Calculated properties

## Pd5Te2 in C2/m
r2SCAN+rVV10 results
total magnetic moment per atom: 0.0 Bohr magnetons per atom